formula & symmetry & system & functional & remark & result \\
\hline
wurtzite zinc sulfide & P6$_{3}$mc & - & DFT-r2SCAN & - & specific heat capacity at room temperature 0.465 kJ/(kg K) \\
beta-vanadyl phosphate & - & at 600 K & DFT-r2SCAN & - & a-axis phonon thermal conductivity κ$_{ph}$ 1.8 W/mK; phonon thermal conductivity along b 4.8 W/mK; c-axis phonon thermal conductivity k$_{ph}$ 2.1 W/mK \\
monoclinic HfZrS$_{6}$ & Pm & - & r2SCAN and r2SCAN+rVV10 & signs depend on the cell's orientation & lattice-mediated part of the Pockels coefficient r$_{33}$ 0.21 pm/V; lattice-mediated part of the Pockels coefficient r$_{42}$ -0.33 pm/V; lattice-mediated part of the Pockels coefficient r$_{13}$ -0.05 pm/V; lattice-mediated part of the Pockels coefficient r$_{31}$ 0.00 pm/V; lattice-mediated part of the Pockels coefficient r$_{53}$ -0.01 pm/V; lattice-mediated part of the Pockels coefficient r$_{11}$ 0.03 pm/V \\
double perovskite Sr$_{2}$CdTeO$_{6}$ & - & electron carriers & HSE06 with spin–orbit coupling & - & S (300 K, doping 1e+18 cm⁻³) -371 uV/K; S (300 K, doping 1e+19 cm⁻³) -184 uV/K; S (300 K, doping 1e+20 cm⁻³) -55 uV/K \\
Zn2SnSiAs4 & I-4 & electrons & r2SCAN with spin–orbit coupling & - & peak relaxation-time-normalized power factor at room temperature with S at least 100 μV K⁻¹ in absolute value 3.2 ×10¹⁰ W/(m K² s); peak relaxation-time-normalized power factor at 600 K with S at least 100 μV K⁻¹ in absolute value 27 ×10¹⁰ W/(m K² s) \\
monoclinic ruthenium tetraphosphide & - & free holes & r2SCAN with spin–orbit coupling & The undoped crystal's own electrons and holes change the coefficient by 10 μV/K or more up to 10¹⁹ per cm³ at 900 K, and the second set's often at heavier doping and lower temperature too. Those values hang on the gap, and on giving electrons and holes the same relaxation time. r2SCAN usually makes a gap too narrow. HSE06 gives these bands a gap of 1.49 eV & S (600 K, doping 1e+18 cm⁻³) 699 uV/K; S (600 K, doping 1e+19 cm⁻³) 502 uV/K; S (600 K, doping 1e+20 cm⁻³) 307 uV/K; S (600 K, doping 1e+21 cm⁻³) 128 uV/K \\
monoclinic Ag$_{2}$Al$_{2}$Te$_{3}$S & C2 & - & r2SCAN+rVV10 and r2SCAN & - & elastic constant C$_{11}$ 77.8 GPa; elastic constant C$_{12}$ 46.2 GPa; elastic constant C$_{13}$ 36.0 GPa; elastic constant C$_{22}$ 71.6 GPa; elastic constant C$_{23}$ 45.0 GPa; elastic constant C$_{33}$ 66.9 GPa \\
Mg4Te3S & Pmm2 & holes & r2SCAN with spin–orbit coupling & - & S (900 K, doping 1e+18 cm⁻³) 654 uV/K; S (900 K, doping 1e+19 cm⁻³) 455 uV/K; S (900 K, doping 1e+20 cm⁻³) 259 uV/K; S (900 K, doping 1e+21 cm⁻³) 100 uV/K \\